formula; case; functional; remark; G(reactant complex) − G(separated reactants) at 25 °C [kJ mol⁻¹]; Gibbs free energy of the first transition state (Si-O bond formation and 2 H transfers) relative to the separated reactants at 25 °C [kJ mol⁻¹]; ΔG(INT1, adduct) at 25 °C relative to separated reactants [kJ mol⁻¹]; Gibbs energy change from the separated reactants to transition state 2 (Si–Si bond scission) at 25 °C [kJ mol⁻¹]; relative Gibbs energy ΔG of INT2 (bond cleaved, incoming group bound to the central atom, 25 °C, separated reactants as zero) [kJ mol⁻¹]; free energy of the H-transfer transition state TS3 relative to the isolated reactants at 25 °C [kJ mol⁻¹]
the aqueous cleavage of the Si-Si bond of Si(SiH3)(OH)2-SiH3 (a cluster model of silicon) by OH⁻; 1 further explicit water, etchant at 1 mol/L, associative path; r2SCAN-D4/SMD//B3LYP-D4; "this method missed its lab check; with so few waters the separated reactants lie too high, so the etchant seems too reactive"; -37.4; 6.2; -22.9; -13.2; -50.6; -50.2